ordered Cd₀.₇₅Zn₀.₂₅S in P-43m
functional: MS-PBEl
hole effective mass m_h* harmonically averaged over directions: 0.371 m0